First-principles data

rev-vdW-DF2 predicts that half-Heusler NiZnSb (+1% uniaxial strain along [111]) has a density of states within about 0.2 eV of the Fermi energy of 0.369 states/eV per atom and a Fermi-surface average of vF of 8.524 10⁵ m/s.
DFT-PBE gives TaWCO [P3m1, No. 156] a density of states within about 0.2 eV of the Fermi energy of 0.808 states/eV per atom and a Fermi-surface average of vF of 1.976 10⁵ m/s.
revPBE gives Co3Ir [Pmm2, No. 25] a density of states within about 0.2 eV of the Fermi energy of 1.082 states/eV per atom, a degree of spin polarisation around EF of -21.86 % and a maximum local spin moment of 1.845 μB.
DFT-PBE gives Ni6SiSe2 [I4mm, No. 107] a density of states within about 0.2 eV of the Fermi energy of 0.559 states/eV per atom.
SCAN predicts that ZrTiPd2Si4 [Pm, No. 6] has a density of states within about 0.2 eV of the Fermi energy of 0.275 states/eV per atom.
DFT-PBEsol gives Ir2PtNiSi4 [Pm, No. 6] (-3% biaxial strain in the (100) plane, other dimensions held) a density of states within about 0.2 eV of the Fermi energy of 0.239 states/eV per atom, an E(ε) − E(0) of 40.96 meV atom⁻¹ and an average in-plane stress (tensile positive) of -16.80 GPa.
TPSS gives PbSiGe2 [Pmm2, No. 25] (+0.8% uniaxial strain along [100]) a density of states within about 0.2 eV of the Fermi energy of 0.067 states/eV per atom.
r²SCAN+rVV10 gives Cu3Au-type MnPt3 a density of states within about 0.2 eV of the Fermi energy of 0.702 states/eV per atom, a Fermi-surface average of vF of 4.801 10⁵ m/s, a degree of spin polarisation around EF of 22.29 %, a Voigt–Reuss–Hill shear modulus of 101.2 GPa, an isotropic Young's modulus in the Voigt–Reuss–Hill (VRH) scheme of 266.1 GPa and a second-order elastic constant C11 of 335.1 GPa.
DFT-r2SCAN predicts that FeCo2NiB4 [Pm, No. 6] (remark: doubtful: the average over energy may be far from the value at the Fermi level itself, and can even change the other way) has a density of states within about 0.2 eV of the Fermi energy of 0.180 states/eV per atom.
DFT-PBE gives a sheet of Zr2S2SeTe (on the lattice of Mo2S2SeTe) a density of states within about 0.2 eV of the Fermi energy of 0.772 states/eV per atom.
DFT-PBEsol predicts that MnCoPd3Ni3 [P-4m2, No. 115] (-1.5% biaxial strain in the (100) plane) has a density of states within about 0.2 eV of the Fermi energy of 1.146 states/eV per atom, a degree of spin polarisation around EF of -62.39 %, a maximum local spin moment of 3.457 μB, an E(ε) − E(0) of 3.929 meV atom⁻¹ and an average in-plane stress (tensile positive) of -3.508 GPa.
DFT-PBEsol predicts that Hf2Ni [I4/mcm, No. 140] has a density of states within about 0.2 eV of the Fermi energy of 1.000 states/eV per atom.